Crystal; Symmetry; Case; Functional; Remark; Result; expt.
MgO; -; -; PBE+D3(BJ); doubtful: it includes the strain energy of another functional's geometry; heat of formation -2.7 eV per atom; formation enthalpy = -601 kJ/mol (298 K)
InGaSe2; P4/mmm; (110) surface, 5.7 Å film; PBEsol; -; density of electronic states g(E) within roughly 0.2 eV on either side of the Fermi level 0.337 states/eV per atom; -
orthorhombic TaW; Cmmm; neutral v(Ta) center, 32-atom cell; PBE; -; "average outward relaxation of the first-neighbor shell around the defect -0.079 Å; largest displacement magnitude among host-lattice atoms 0.101 Å"; -
trigonal GaAlNAs; P3m1; (11-20) facet, 3.6 Å film; PBE; -; surface formation energy 0.0 J/m²; -
FeAlO3; R32; -; PBEsol; -; "theoretical maximum gap around the Fermi energy 0.749 eV; theoretical E_LUMO − E_HOMO 0.749 eV"; -
gamma-TiAl; P4/mmm; (110) surface, 8.0 Å film; LDA; -; work function 4.1 eV; -
VWSi4; C2/m; -; optB86b-vdW; doubtful: it includes the strain energy of another functional's geometry; heat of formation -0.4 eV per atom; -
triclinic CdHg7Zn2Te10; P1; -; optB88-vdW; doubtful: it includes the strain energy of another functional's geometry; heat of formation -0.1 eV per atom; -